At the DFT (PBE) level, ordered Mg0.5Zn0.5H2SeO5 (space group P-1) shows a ΔE_mix vs. C2/c MgH2SeO5 and C2/c ZnH2SeO5 of -0.409 meV/atom.